At the HSE06 hybrid DFT level, the (100) face of SiTi (Cmmm, no. 65) (9.0 Å thick layer) shows an electron work function of 3.87 eV.